Simulation summary

Q: What does MACE-MPA-0 (machine-learned potential) give for ordered Cd3As1.5Sb0.5 (R-3m, no. 166)?
A: The lowest optical phonon at the zone centre (negative if imaginary) is -57.69 cm⁻¹.

Q: What does PET-OMat-S (machine-learned potential) give for MnCoTi2O6 (R3) (remark: not the ground state)?
A: The lowest optical phonon at the zone centre (negative if imaginary) is 152.0 cm⁻¹.

Q: What does RPBE+D3 give for B1 rubidium fluoride (-3% biaxial strain in the (110) plane, other dimensions held)?
A: The lowest optical phonon at the zone centre (negative if imaginary) is 146.9 cm⁻¹.

Task: estimate the DFT (LDA) result for gallium selenide (GaSe) (C2/m, no. 12) (remark: doubtful: it relaxed to a cell whose proportions differ from the given one's by over 8%).
Answer: lowest optical phonon at the zone centre (negative if imaginary) 96.91 cm⁻¹

Task: estimate the DFT-r2SCAN result for GaAl2AsSb2 (Imm2, no. 44) (at 3 GPa).
Answer: lowest optical phonon at the zone centre (negative if imaginary) 65.54 cm⁻¹

Task: estimate the PET-MAD-S 1.6 (machine-learned potential) result for CsInCl2 (Cmcm, no. 63).
Answer: lowest optical phonon at the zone centre (negative if imaginary) -82.86 cm⁻¹

Q: What does SevenNet-0 (machine-learned potential) give for ordered Ba0.5Sr0.5TaO3 (Amm2, no. 38)?
A: The lowest optical phonon at the zone centre (negative if imaginary) is 54.84 cm⁻¹.

Q: What does r2SCAN+D3(BJ)-ATM give for ordered Sn0.5Si0.5O2 (F-43m, no. 216)?
A: The lowest optical phonon at the zone centre (negative if imaginary) is -119.8 cm⁻¹.

Task: estimate the DFT-PBEsol result for CuInF4 (C2/m).
Answer: lowest optical phonon at the zone centre (negative if imaginary) 25.84 cm⁻¹

Task: estimate the DFT (LDA) result for HgSiN2 (P-6m2, no. 187).
Answer: lowest optical phonon at the zone centre (negative if imaginary) -211.1 cm⁻¹

Q: What does SevenNet-0 (machine-learned potential) give for Na2NbSbO6 (R-3, no. 148)?
A: The lowest optical phonon at the zone centre (negative if imaginary) is 68.13 cm⁻¹.

Task: estimate the SevenNet-l3i5 (machine-learned potential) result for Mn2NAs (P-6m2, no. 187).
Answer: lowest optical phonon at the zone centre (negative if imaginary) -278.6 cm⁻¹

Q: What does DFT-PBEsol give for ordered Hg0.5Zn0.5S (P63mc, no. 186)?
A: The lowest optical phonon at the zone centre (negative if imaginary) is 25.67 cm⁻¹.

Q: What does DFT-PBE give for Ba2LaSbO6 (R-3, no. 148) (+2% biaxial strain in the (0001) plane, other dimensions held)?
A: The lowest optical phonon at the zone centre (negative if imaginary) is 54.46 cm⁻¹.

Q: What does DFT-PBE give for LiAg2Al (P4/mmm, no. 123) (+1.5% biaxial strain in the (001) plane, other dimensions held)?
A: The lowest optical phonon at the zone centre (negative if imaginary) is 77.51 cm⁻¹.

Task: estimate the PET-OMat-S (machine-learned potential) result for a free-standing 2D crystal of vanadium disulfide (VS2) (on the lattice of TaS2).
Answer: lowest optical phonon at the zone centre (negative if imaginary) 183.3 cm⁻¹

Q: What does PET-OMat-S (machine-learned potential) give for Y2MnFePb2 (P-4m2, no. 115)?
A: The lowest optical phonon at the zone centre (negative if imaginary) is 26.76 cm⁻¹.

Q: What does vdW-DF-C09 give for TlRbH2 (P4/mmm)?
A: The lowest optical phonon at the zone centre (negative if imaginary) is -112.2 cm⁻¹.

Task: estimate the DFT (LDA) result for orthorhombic germanium monosulfide (Pnma, no. 62) (+3.6% biaxial strain in the (100) plane, other dimensions held).
Answer: lowest optical phonon at the zone centre (negative if imaginary) 48.04 cm⁻¹

Task: estimate the DFT-PBEsol result for ordered In0.5Sc0.5N (P-4m2, no. 115).
Answer: lowest optical phonon at the zone centre (negative if imaginary) 160.4 cm⁻¹ and mean electronic relative permittivity 6.887

Q: What does PET-MAD-S 1.6+D3(BJ) (machine-learned potential) give for Ba2HfPbO6 (P4/mmm, no. 123) (+2% biaxial strain in the (001) plane)?
A: The lowest optical phonon at the zone centre (negative if imaginary) is 68.68 cm⁻¹.

Q: What does DFT-PBEsol give for ordered Ga0.5Al0.5P0.25Sb0.75 (Pm, no. 6) (+1.5% biaxial strain in the (001) plane)?
A: The lowest optical phonon at the zone centre (negative if imaginary) is 42.94 cm⁻¹.

Q: What does Tersoff (force field) give for ordered Ge0.25Si0.75 (R3m, no. 160) (+0.75% biaxial strain in the (0001) plane)?
A: The lowest optical phonon at the zone centre (negative if imaginary) is 142.4 cm⁻¹.

Q: What does PET-MAD-S 1.6 (machine-learned potential) give for ordered Cd0.5Zn0.5O (P-4m2, no. 115) (-1.5% uniaxial strain along [100])?
A: The lowest optical phonon at the zone centre (negative if imaginary) is 97.48 cm⁻¹.

Task: estimate the MACE-MPA-0 (machine-learned potential) result for Ba4Zr3SnO12 (P4/mmm, no. 123) (-1% biaxial strain in the (001) plane).
Answer: lowest optical phonon at the zone centre (negative if imaginary) 58.51 cm⁻¹

Task: estimate the rVV10 result for SrSiP2 (P3m1, no. 156).
Answer: lowest optical phonon at the zone centre (negative if imaginary) -29.64 cm⁻¹

Task: estimate the DFT-PBE result for Ta2O5 (Cmmm) (+2% uniaxial strain along [010]).
Answer: lowest optical phonon at the zone centre (negative if imaginary) 16.32 cm⁻¹

Task: estimate the DFT (LDA) result for ordered Sn0.5Ge0.5S (Pmn21, no. 31) (at 8 GPa).
Answer: lowest optical phonon at the zone centre (negative if imaginary) 46.97 cm⁻¹

Task: estimate the PET-OMAD-S (machine-learned potential) result for Sn3PtS8 (R-3m, no. 166) (+0.8% biaxial strain in the (0001) plane).
Answer: lowest optical phonon at the zone centre (negative if imaginary) 56.50 cm⁻¹

Q: What does DFT-PBEsol give for CuAu-type copper indium sulfide (+2% uniaxial strain along [100])?
A: The lowest optical phonon at the zone centre (negative if imaginary) is 64.21 cm⁻¹.

Q: What does PET-OMAD-S (machine-learned potential) give for orthorhombic tridymite (silica) (C2221, no. 20) (-2% biaxial strain in the (001) plane)?
A: The lowest optical phonon at the zone centre (negative if imaginary) is 42.69 cm⁻¹.

Q: What does DFT (LDA) give for zinc germanium nitride (ZnGeN2) (R3m, no. 160) (+1.6% biaxial strain in the (0001) plane, other dimensions held)?
A: The lowest optical phonon at the zone centre (negative if imaginary) is 124.1 cm⁻¹.